[HSE06+D3(BJ)//r2SCAN+rVV10] cluster of 2 W atoms on α-cristobalite SiO₂(101) terminated by 2.4 OSi(CH3)3 and 2.4 OH groups per square nanometer, lowest form found, unreacted with the surface (remark: the same calculation in r2SCAN+rVV10 missed its lab check; may include a change of the surface itself; an atom lies within the surface; rests on an intact structure that is metastable against reacting with the surface): energy released per atom when isolated adatoms aggregate into the cluster (positive if exothermic) = 1.82 eV, energy cost of splitting off one atom as an isolated adatom = 3.65 eV, E_bind per atom, free-atom reference (positive = stable) = 2.50 eV
[GGA-PBEsol] a 4-atom Bi cluster on Mo(110), with half a layer of O in threefold hollows (2×1), lowest form found, unreacted with the surface (remark: the same calculation in r2SCAN+rVV10 missed its lab check; a larger cell may hold a lower, longer shape; the flat form isn't level): energy released per atom when isolated adatoms aggregate into the cluster (positive if exothermic) = -0.19 eV, energy cost of splitting off one atom as an isolated adatom = -0.69 eV, E_bind per atom, free-atom reference (positive = stable) = 3.08 eV, energy to split into supported clusters of 2 and 2 atoms = -0.70 eV
[rev-vdW-DF2] Sn5 cluster adsorbed on Si(111) with 1 ML H (H to top Si atom ratio of 1:1), lowest form found, unreacted with the surface (remark: the same calculation in r2SCAN+rVV10 missed its lab check; the intact adatom is only metastable; rests on an intact structure that is metastable against reacting with the surface): energy released per atom when isolated adatoms aggregate into the cluster (positive if exothermic) = 1.79 eV, energy cost of splitting off one atom as an isolated adatom = 2.38 eV
[r2SCAN+rVV10] magnesium cluster (n = 5) on a bare MgO(100) substrate, lowest form found, unreacted with the surface (remark: this method missed its lab check; a larger cell may hold a lower, longer shape): energy released per atom when isolated adatoms aggregate into the cluster (positive if exothermic) = 0.28 eV, energy cost of splitting off one atom as an isolated adatom = 0.36 eV, formation energy per atom with respect to bulk metal = 0.99 eV, E_bind per atom, free-atom reference (positive = stable) = 0.83 eV, energy to split into supported clusters of 3 and 2 atoms = 0.90 eV
[HSE06+D3(BJ)//r2SCAN+rVV10] a 6-atom Mo cluster on bare monoclinic WO3(001), lowest form found, unreacted with the surface (remark: the same calculation in r2SCAN+rVV10 missed its lab check; an atom lies within the surface; includes the cost of raising sunken adatoms to the surface; rests on an intact structure that is metastable against reacting with the surface): energy released per atom when isolated adatoms aggregate into the cluster (positive if exothermic) = 0.02 eV
[r2SCAN+rVV10] adsorbed Ag 2-mer on O-modified W(110) (2×1 adlayer, θ = 1/2, threefold-coordinated sites), lowest form found, unreacted with the surface (remark: this method missed its lab check): energy released per atom when isolated adatoms aggregate into the cluster (positive if exothermic) = 0.11 eV, energy cost of splitting off one atom as an isolated adatom = 0.23 eV, formation energy per atom with respect to bulk metal = 0.55 eV, E_bind per atom, free-atom reference (positive = stable) = 2.63 eV
[GGA-PBEsol] manganese cluster (n = 6) on a bare ZrN(100) substrate, lowest form found, unreacted with the surface (remark: the same calculation in r2SCAN+rVV10 missed its lab check): energy released per atom when isolated adatoms aggregate into the cluster (positive if exothermic) = 1.04 eV, energy cost of splitting off one atom as an isolated adatom = 1.21 eV, E_bind per atom, free-atom reference (positive = stable) = 3.34 eV, energy to split into supported clusters of 4 and 2 atoms = 1.93 eV, energy to split into supported clusters of 3 and 3 atoms = 2.65 eV
[HSE06+D3(BJ)//r2SCAN+rVV10] Pd_2 on clean rutile TiO₂(110), lowest form found, unreacted with the surface (remark: the same calculation in r2SCAN+rVV10 missed its lab check; depends on the slab's thickness): energy released per atom when isolated adatoms aggregate into the cluster (positive if exothermic) = 0.23 eV, energy cost of splitting off one atom as an isolated adatom = 0.45 eV, E_bind per atom, free-atom reference (positive = stable) = 1.84 eV
[GGA-PBEsol] Sb_4 cluster on Ru(0001) fully covered with H occupying the fcc hollow sites, lowest form found, unreacted with the surface (remark: the same calculation in r2SCAN+rVV10 missed its lab check; includes the adatoms' reaction with the surface's H): energy released per atom when isolated adatoms aggregate into the cluster (positive if exothermic) = -0.09 eV, energy cost of splitting off one atom as an isolated adatom = -0.24 eV
[r2SCAN+rVV10] cluster of 2 Zn atoms on Cu(111), lowest form found, unreacted with the surface (remark: this method missed its lab check): energy released per atom when isolated adatoms aggregate into the cluster (positive if exothermic) = -0.01 eV, energy cost of splitting off one atom as an isolated adatom = -0.01 eV, formation energy per atom with respect to bulk metal = 0.17 eV, E_bind per atom, free-atom reference (positive = stable) = 1.52 eV
[HSE06+D3(BJ)//r2SCAN+rVV10] Bi_4 on unpassivated Ge(100) p(2×2) (buckled-dimer reconstruction), lowest form found, unreacted with the surface (remark: the same calculation in r2SCAN+rVV10 missed its lab check; may include a change of the surface itself): energy released per atom when isolated adatoms aggregate into the cluster (positive if exothermic) = 0.67 eV
[r2SCAN+rVV10] Nb_2 cluster on TiN(111) with NH at 100% of the next-layer N sites, lowest form found, unreacted with the surface (remark: this method missed its lab check; rests on an intact structure that is metastable against reacting with the surface; an idealized termination): energy released per atom when isolated adatoms aggregate into the cluster (positive if exothermic) = 0.26 eV, energy cost of splitting off one atom as an isolated adatom = 0.52 eV, formation energy per atom with respect to bulk metal = 2.10 eV, E_bind per atom, free-atom reference (positive = stable) = 4.67 eV